formula	symmetry	case	theory	calculated E<sub>g</sub> [eV]
Ta-Nb compound TaNb<sub>2</sub>	-	(001)-oriented film, about 10 Å thick, with Ni for the outermost Nb	HSE06	0.00
rhombohedral Hf<sub>4</sub>Te<sub>3</sub>SH<sub>4</sub>Br<sub>4</sub>	R3m	-	LDA	1.47